Computed values

| formula | space group | case | functional | volume [Å³/atom] |
|---|---|---|---|---|
| Co₃Ir₃TaW | Amm2 | at 5 GPa | PBEsol | 13 |